{"formula": "aqueous cleavage of the Ge-O bond of Ge(GeH3)3-OH (a cluster model of germanium) by acid hydrolysis with H3O⁺", "case": "3 additional explicit H₂O, etchant at 1 mol L⁻¹, associative reaction path", "xc": "ωB97M-V/SMD//B3LYP-D4", "remark": "this method missed its lab check; the vibrations don't confirm a saddle", "Gibbs free energy barrier at 25 °C (largest rise from the reactants or any preceding minimum) [kJ mol⁻¹]": 32.0, "log10(k_Eyring/s⁻¹) per bond at 25 °C with 1 mol/L etchant": 7.2, "decimal logarithm of the second-order Eyring rate coefficient per bond in dm³ mol⁻¹ s⁻¹ at 25 °C and infinite dilution": 7.2}
{"formula": "elementary step CH3CH2OH* → CH3CHOH* + H* on the Ir(111) surface precovered by 2.5 Me-amd nm⁻²", "case": "1.61 nm² cell, Me-amd: N,N'-dimethylacetamidinate", "xc": "optB88-vdW//rev-vdW-DF2", "remark": "the same calculation in rev-vdW-DF2 missed its lab check on clean surfaces' barriers; any barrier to entering the layer is left out", "transition-state level on the energy profile, with the gas-phase reactant as zero [eV]": 0.02}
{"formula": "4H-SiC", "sg": "P63mc", "case": "nitrogen-sulfur pair (NC–SC), ground-state configuration in each charge state", "xc": "DD-r2SCAN", "remark": "the pair may not be bound; its two charges lie on unlike sites or axes; not checked against measurements", "trap level Et − Ev (2+/+) [eV]": 2.21, "pressure coefficient of ε(+2/+1) − EV [meV/GPa]": 8, "pressure dependence of the (+2/+1) level depth below EC, d(EC − ET)/dP [meV/GPa]": -5}
{"formula": "wurtzite ZnO", "case": "copper-gallium pair (CuZn–GaZn), charge +1, spin 1/2, about C1 symmetry, nucleus: Zn with 4 O at 1.96 to 1.99 Å, 3.17 Å from the atom with the most spin", "xc": "DD-PBE0 on HSE06 geometries", "remark": "the isotropic part lacks core polarization", "⁶⁷Zn isotropic hyperfine interaction A_iso [MHz]": -1.57, "axial component (A∥ − A_iso)/2 of the ⁶⁷Zn hyperfine tensor [MHz]": -0.22}
{"formula": "hydroxylated bixbyite In2O3(111), with 3.4 bridging OH per nm²", "case": "surface In atom (bonded to 5 O, and to O of the adsorbate; 1.2 Å below the adsorbate-free surface's top heavy atom; In-O 2.10 to 2.34 Å, In-adsorbate O 2.33 Å) beside intact adsorbed HCOOH, coverage 0.56 per nm²", "xc": "HSE06 ΔSCF on r2SCAN+rVV10 geometries", "remark": "its calibration, in a metal, may not carry over; at best metastable, as a reacted form is lower", "In 3d5/2 BE (vs. E_vac of the adsorbate-free surface, one-point calibration to experiment) [eV]": 448.40}
{"formula": "Cu", "sg": "Fm-3m", "case": "random distribution of Ag on the Cu sublattice, 12.0 defects per 100 lattice sites, static lattice, directionally averaged", "xc": "LDA + Kubo-Greenwood on PBEsol geometries", "residual resistivity ρ0 [uOhm cm]": 0.95, "specific residual resistivity of the defects ρ0/c [μΩ cm per % of sites]": 0.079}
{"formula": "the aqueous oxidation of the Si-C bond of Si(OH)2F-CH3 (a cluster model of a low-k organosilicate) by H2O2 with F⁻", "case": "3 further explicit waters, etchant at 1 mol/L, its parts already together, multistep oxidation", "xc": "ωB97M-V/SMD//B3LYP-D4", "remark": "this method missed its lab check; probably too high, as this functional overestimates saddles with a long O-O bond", "gas-phase electronic component of the free-energy barrier at 25 °C [kJ mol⁻¹]": 49.7, "continuum solvation correction ΔΔG_solv to the free-energy barrier at 25 °C [kJ mol⁻¹]": 39.5, "ΔZPE term of the free-energy barrier ΔG‡ at 25 °C [kJ mol⁻¹]": 3.3, "ΔH_therm contribution to ΔG‡(25 °C) [kJ mol⁻¹]": -0.8, "−TΔS contribution to ΔG‡ at 25 °C [kJ mol⁻¹]": 51.4}
{"formula": "gas-phase ligand exchange TaH3Cp2 + Al(CH3)3 → TaH3(CH3)Cp + Al(CH3)2Cp", "xc": "PBE0-D3(BJ)//ωB97X-D3(BJ)", "remark": "not checked against measurements; the saddle lies below the separated products", "298 K activation enthalpy for the singlet channel measured from the separated-reactant asymptote [kJ mol⁻¹]": 144.4}
{"formula": "AlHCp adsorbed on Al/Cu-terminated η2-CuAl(001) (axes b < c < a)", "xc": "rev-vdW-DF2", "smallest bond length between Al of the adsorbate and Cu of the surface [angstrom]": 2.56, "shortest bond between an Al atom of the adsorbate and an Al atom of the surface [angstrom]": 2.56, "smallest bond length between H of the adsorbate and Al of the surface [angstrom]": 1.74, "length of the Al–C bond in the adsorbed state [angstrom]": 2.07, "largest C-C bond length inside the adsorbate [angstrom]": 1.46, "length of the Al–H bond in the adsorbed state [angstrom]": 1.75}
{"formula": "reaction Rh(C2H4)2(Cp)* → Rh(C2H4)(Cp)* + C2H4* on Rh(111) precovered with 5.1 O per nm²", "case": "slab cell with a surface area of 1.57 nm²", "xc": "rev-vdW-DF2", "remark": "this method missed its lab check on clean surfaces' barriers; any barrier to entering the layer is left out; only an estimate, as no saddle converged", "transition-state level on the energy profile, with the gas-phase reactant as zero [eV]": 0.14}
{"formula": "(001)-oriented SrTiO3/SrHfO3 perovskite superlattice", "case": "2+2 cation planes per period, relaxed, Pmc21 (#26), axes of the pseudocubic cell with a ≤ b", "xc": "PBEsol", "remark": "not checked against measurements", "unit cell parameter a [angstrom]": 4.006, "b [angstrom]": 4.006, "lattice parameter c [angstrom]": 3.965, "Vf.u. [Å³]": 63.61, "average cation–anion–cation bond angle between linked octahedra [deg]": 161.0, "max. cell-angle deviation from 90° [deg]": 0.2}
{"formula": "A-La2O3", "case": "germanium-oxygen pair (Ge_La–O_i), ground-state configuration in each charge state", "xc": "DD-r2SCAN", "remark": "not checked against measurements", "min eig(Pij), elastic dipole tensor, q = -1, EF − E_VBM = 0 (positive for expansion) [eV]": -0.5, "elastic dipole P_mid (intermediate eigenvalue, positive for outward expansion of the crystal), charge -1, EF = VBM [eV]": 0.0, "largest elastic dipole eigenvalue at charge -1, Fermi energy at the valence-band maximum (positive if the lattice expands) [eV]": 8.4}
{"formula": "amorphous SiO2 with 4.1 OH per nm²", "case": "band of the bend of OH bonded to Si (mixed with the motion of the slab's own bonds; the 3rd highest in wavenumber of 3 such; one mode per cell) at the reacting site before the step O-H* + SiMe3(OEt) → O-SiMe2(OEt)* + CH4, 1.5 nm² cell", "xc": "PBEsol", "remark": "such values missed their lab check in r2SCAN+rVV10; one small patch, and a learned potential made the glass; less sure, as it couples to atoms that were held", "harmonic wavenumber [1/cm]": 814}
{"formula": "tantalum silicide (TaSi2)", "sg": "P6222", "case": "gallium diffusion by exchange with a vacancy, substituting for Si, as a complex with a vacant Si site", "xc": "RPBE on r2SCAN geometries", "remark": "not checked against measurements", "vacancy–solute binding energy, positive for attraction [eV]": 0.01}
{"formula": "bare (10-10) face of AlN", "case": "Mo atom (bonded to 6 C) of intact adsorbed Mo(CO)6, adsorbed at an areal density of 1.08/nm²", "xc": "r2SCAN on r2SCAN+rVV10 geometries", "remark": "a bond of the surface opens", "ground-state q_Bader(Mo) [e]": 1.43, "Bader atomic charge q(Mo) in the core-hole final state, hole charge counted [e]": 1.10, "adsorbate Bader electron gain in the core-hole state (overstates charge transfer)": 0.28}
{"formula": "low-density a-InGaZnO4 (ρ = 4.75 g/cm³)", "case": "Zn atom (neighbours O at 1.90 and 1.93 Å; nearest metal Zn at 2.74 Å; 2.34 Å from the defect) with the most spin in its sphere at an O vacancy holding one H (charge 0; as H on metal; the missing O was bonded to 1 In and 3 Zn; nearest metals Zn at 1.8 Å, Zn at 1.9 Å, In at 2.1 Å, Zn at 2.3 Å and Zn at 3.4 Å)", "xc": "r2SCAN", "remark": "not checked against measurements; a learned potential made the glass; the isotropic part lacks core polarization; this form is never the stable one in HSE06", "Fermi contact term a_iso for ⁶⁷Zn [MHz]": 362, "smallest-magnitude principal value of the ⁶⁷Zn hyperfine tensor [MHz]": 349, "⁶⁷Zn hyperfine tensor eigenvalue of second-largest magnitude [MHz]": 357, "largest-magnitude principal component of the zinc-67 hyperfine interaction [MHz]": 381}
{"formula": "amorphous In-Ga-Zn oxide (In:Ga:Zn = 10:1:1)", "case": "In atom (bonded to 6 O at 2.11 to 2.26 Å), defect-free, quenched sample 7", "xc": "r2SCAN with semicore states", "remark": "such values missed their lab check, which had only other elements; a learned potential made the glass", "indium-115 quadrupolar coupling C_Q [MHz]": -113}
{"formula": "bare (110) face of InAs", "case": "surface As atom (bonded to 3 In, and to Al of the adsorbate; 0.2 Å below the adsorbate-free surface's top heavy atom; one of 2 alike) beside the adsorbed product of the step AlMe3 → AlMe2* + Me*, adsorbed at an areal density of 0.64/nm²", "xc": "r2SCAN ΔSCF on r2SCAN+rVV10 geometries", "remark": "its lab check passed, but had no case like this; its calibration, in a metal, may not carry over; the product may have lower forms", "As 3d5/2 BE (vs. E_vac of the adsorbate-free surface, one-point calibration to experiment) [eV]": 45.31}
{"formula": "ordered Mg0.5Zn0.5Se", "sg": "P-4m2", "case": "tungsten substitutional on magnesium (WMg), atomically ordered alloy", "xc": "HSE06", "remark": "spin-orbit coupling matters here, and is left out; less sure for a partly filled d or f shell; the host's gap may be too narrow", "trap level Et − Ev (2+/+) [eV]": 1.44, "trap depth Ec − Et (2+/+) [eV]": 1.50, "trap level Et − Ev (+/0) [eV]": 2.15, "trap depth Ec − Et (+/0) [eV]": 0.79}
{"formula": "amorphous oxide of In and Ga in the atomic ratio 1:2", "case": "Ga atom (bonded to 5 O; to 4 O without the defect; 3.01 Å from the defect) at an O vacancy holding two H (charge 0; as two H on metals; the missing O was bonded to 3 Ga; nearest metals Ga at 1.9 Å, Ga at 2.3 Å, Ga at 2.7 Å, Ga at 3.0 Å and Ga at 3.3 Å)", "xc": "LAK on r2SCAN geometries", "remark": "such values missed their lab check; a learned potential made the glass; includes a lasting rearrangement of the glass", "⁷¹Ga quadrupolar coupling constant C_Q [MHz]": 31.2}
{"formula": "bare Si(001) slab with the (2×1) reconstruction", "case": "band of the antisymmetric Ge-H stretch of GeH2 bonded to Ge (one mode per cell) at the reacting site after the step Ge2H6(g) → Ge2H5* + H* (at neighbouring atoms of two dimers in one row (bare Si and bare Ge)), 2.4 nm² per periodic cell", "xc": "rev-vdW-DF2", "remark": "the product may have lower forms", "d_avg of the bonds involved in the stretching mode [angstrom]": 1.539}
{"formula": "S at the coincidence interface between Ru(0001) and bcc Ta(110)", "case": "interfacial solute density of one atom per 0.76 nm², 6:5 surface cells in coincidence at 19.5°, tantalum layer strained by 0.2% and -1.8%", "xc": "r2SCAN", "remark": "not checked against measurements; an idealized interface, with no sites tried inside the Ta; the conductor would break within itself first", "free-surface segregation energy E_seg (substitutional site in bulk Ru → Ta fracture surface, negative if bound) [eV]": -5.67}
{"formula": "bare Pd(111)", "case": "ordered monolayer of the phosphonic acid C4H11O3P (R-PO(OH)2 → RPO3H* + ½ H2, R = butyl), 4.36 molecules per nm², 2 per cell", "xc": "optB88-vdW on rev-vdW-DF2 geometries", "remark": "not checked against measurements; r2SCAN+rVV10's magnetism here may be an artefact; noisy by about 0.05 eV", "work function of the bare surface [eV]": 5.57}
{"formula": "gaseous RhCl(PF3)2", "case": "name: chlorobis(trifluorophosphine)rhodium", "xc": "binary-encounter-Bethe (BEB) theory on G0W0 levels//ωB97X-D3(BJ)", "remark": "not checked against measurements", "total electron-impact ionization cross section at 10 eV [Å²]": 0.110, "total electron-impact ionization cross section at 12 eV [Å²]": 0.906, "total electron-impact ionization cross section at 15 eV [Å²]": 2.71, "total electron-impact ionization cross section at 20 eV [Å²]": 6.01, "total electron-impact ionization cross section at 30 eV [Å²]": 12.2, "total electron-impact ionization cross section at 50 eV [Å²]": 18.3}